## barium cyanamide (BaCN2) (R-3m), (0001)-plane biaxial strain: +1%
r²SCAN results
calculated bandgap: 3.1 eV

## KIn2ClBr2 (I4/mmm)
r²SCAN results
calculated bandgap: 1.9 eV

## FrAu3S2 (C2/m)
r2SCAN0 results
calculated bandgap: 3.4 eV

## RhCu2In (I-4m2)
vdW-DF2 results
calculated bandgap: 0.0 eV